At the HSE06 level, a sheet of InSe (two layers, turned 180°, Se over In) shows a calculated smallest direct gap of 1.851 eV. At the GLLB-SC level, a sheet of WS2 shows a calculated smallest direct gap of 2.578 eV. At the BLYP+D3 level, a freestanding sheet of ordered In$_{0.5}$Ga$_{0.5}$S (180°-twisted bilayer, S-on-S stacking) shows a calculated smallest direct gap of 1.748 eV. According to HSEsol, a freestanding sheet of ordered In$_{0.5}$Ga$_{0.5}$Se has a calculated smallest direct gap of 2.425 eV. At the HSE06 level, a freestanding sheet of SnS$_2$ shows a calculated smallest direct gap of 2.712 eV.